Within GGA-PBEsol, Re diffusing along the Ir(111)/TiN(111) CSL interface (Ti termination) (matched at 16:13 surface cells, rotated by 13.9°, TiN strained by 0.8% and 0.8%) (remark: the same calculation in r2SCAN missed its lab check; an idealized interface; metastable, as the host can rebuild around the defect; not relaxed in its magnetic state) is found to have a migration barrier of the pair of substitutional Re and a vacancy on Ir sites (along [-101]) of 3.63 eV and a migration barrier of the pair of substitutional Re and a vacancy on Ir sites (along [1-21]) of 3.63 eV.